- Pb2H2O2ClBr (space group P3m1): HSE06 calculated band gap 4.04 eV